According to r2SCAN+rVV10, aluminum-doped tetragonal ZrO2 (space group P42/nmc) with Al on 6.25% of its cation sites and compensating vacancies on 1.56% of its O sites (clamped to the polar phase's (001) plane at -1% biaxial strain, in its own lowest orientation, one quasi-random Zr30Al2O63 cell) has a density of 5.967 g/cm³ and an effective polar phonon frequency of 240 cm-1.
According to r2SCAN+rVV10, t-phase ZrO2 (space group P42/nmc) with 12.5 cation% Ti (clamped to the polar phase's (111) plane at -2% biaxial strain, in its own lowest orientation, one quasi-random Zr28Ti4O64 cell) (remark: the tetragonal cell is distorted, and is tetragonal only on average) has a density of 5.889 g/cm³ and an effective polar phonon frequency of 227 cm-1.
According to r2SCAN+rVV10, polar orthorhombic (Pca21) ZrO2 with Gd on 6.25% of the cation sites and compensating vacancies on 1.56% of the O sites ((001) film at -2% biaxial strain, one quasi-random Zr30Gd2O63 cell) has a density of 6.289 g/cm³ and an effective polar phonon frequency of 275 cm-1.
According to r2SCAN+rVV10, zinc-doped tetragonal ZrO2 (space group P42/nmc) with Zn on 3.12% of its cation sites and compensating vacancies on 1.56% of its O sites (clamped to the polar phase's (111) plane at -2% biaxial strain, in its own lowest orientation, one quasi-random Zr31ZnO63 cell) has a density of 6.072 g/cm³ and an effective polar phonon frequency of 220 cm-1.
According to rev-vdW-DF2, solid Hf(mmp)2(OtBu)2 (molecular crystal, space group P212121, 4 formula units per primitive cell, an ordered model of a disordered crystal) has a density of 1.560 g/cm³, a shortest lattice constant of 9.866 Å, a middle lattice constant of 10.701 Å and a longest lattice constant of 21.418 Å.
At the r2SCAN level, amorphous Ru50Ta50 (remark: not checked against measurements; a learned potential made the glass) shows a density of 14.50 g/cm³ and a rough bulk modulus of 250 GPa.
According to PBEsol, a random distribution of Si on the Mo sublattice of Mo in Im-3m (6.0 per 100 lattice sites) has a density of 10.2 g/cm³ and a volume change from the perfect crystal with as many sites (uncertain by 0.5 points or more) of -1.2 %.
According to r2SCAN+rVV10, wurtzite Ga0.75Sc0.25N with Lu on 2.08% of the cation sites (stress-free, one quasi-random Ga35Sc12LuN48 cell) has a density of 5.475 g/cm³, an effective polar phonon frequency (perpendicular to c) of 541 cm-1 and an effective polar phonon frequency (along c) of 475 cm-1.
At the r2SCAN+rVV10 level, wurtzite GaN with Sc on 8.33% of the cation sites ((0001) film at -2% biaxial strain, one quasi-random Ga44Sc4N48 cell) shows a density of 6.044 g/cm³, an effective polar phonon frequency (perpendicular to c) of 577 cm-1 and an effective polar phonon frequency (along c) of 545 cm-1.
At the PBEsol level, disorder due to antisite defects in Ru2Al3 in I4/mmm (long-range order parameter 0.50, where 1 is ordered and 0 random) (remark: a cell changed shape, which a film might not allow) shows a density of 6.73 g/cm³ and a volume change from the perfect crystal with as many sites (uncertain by 0.5 points or more) of 3.6 %.
At the r2SCAN+rVV10 level, cobalt-doped tetragonal HfO2 (space group P42/nmc) with Co on 6.25% of its cation sites and compensating vacancies on 3.12% of its O sites (stress-free, one quasi-random Hf30Co2O62 cell) (remark: the tetragonal cell is distorted, and is tetragonal only on average) shows a density of 10.214 g/cm³ and an effective polar phonon frequency of 235 cm-1.
At the r2SCAN+rVV10 level, wurtzite AlN with Zn on 8.33% of the cation sites and Hf on 8.33% of the cation sites ((0001) film at +3% biaxial strain, one quasi-random Al40Zn4Hf4N48 cell) shows a density of 4.203 g/cm³, an effective polar phonon frequency (perpendicular to c) of 590 cm-1 and an effective polar phonon frequency (along c) of 500 cm-1.